Simulation summary

DFT-r2SCAN gives monoclinic LiVF6 (C2/m) a lattice constant a of 8.960 Å, a lattice constant b of 5.349 Å and a lattice constant c of 5.158 Å.
DFT-r2SCAN gives orthorhombic Au4InSb3 (Cmmm) (remark: doubtful: the k-mesh, or the interpolation on it, may be too coarse) a lattice constant a of 7.887 Å, a lattice constant b of 11.42 Å and a lattice constant c of 4.090 Å.